[HSE06@PBE] Si2N2O (space group Cmc21), at 10 GPa: calculated smallest valence-to-conduction band gap at the same k-point = 7.160 eV
[PBE+D3(BJ)] HfPtS4 (space group P2/m, no. 10), (100) biaxial strain, ε = +1.5%: strain energy = 3.748 meV per atom, mean in-plane normal stress in the tension-positive convention = 2.117 GPa
[PET-OMAD-S (machine-learned potential)] WTeCrMoS12 (space group P4, no. 75) (remark: without LO-TO splitting): top zone-centre optical mode = 575 cm-1
[PBE] Ni (space group Fm-3m), spins alternating (111) planes: magnetization M = 0.0 μB per atom; vs experimental value: Ni (Fm-3m): saturation moment per atom 0.6 μB (bulk)